{"compound": "NaCl-type TlI", "method": "r2SCAN", "band gap E_g neglecting spin-orbit coupling (r2SCAN) [eV]": 2.33, "lab value": "TlI (Cmcm): band gap = 2.79 eV"}